DFT results

crystal, functional, remark, "reaction energy relative to isolated adsorbed species, without coadsorbate interactions [eV]"
*SiCl₂(CH₃)₂ → *SiCl(CH₃)₂ + *Cl over Ru(0001), rev-vdW-DF2, not checked against measurements, -1.70
elementary step Mo(CO)₂(NO)* + * → Mo(CO)(NO)* + CO* on Mo(111), RPBE//rev-vdW-DF2, this method puts whole depositions too far uphill, -0.26